Computed values

DFT (PBEsol) gives ZrTaC2 (space group #123) (1/1 SL) (remark: doubtful) a basal-plane resistivity due to electron-phonon scattering at 300 K of 18.25 μΩ-cm. DFT (PBEsol) predicts that ZrTi2C3 (space group #139) has a basal-plane resistivity due to electron-phonon scattering at 300 K of 22.77 μΩ-cm, a 300 K lattice-scattering resistivity along c of 19.20 μΩ-cm, an EPC constant λ of 0.195 and an electronic mean free path at T = 300 K of 18.47 nm.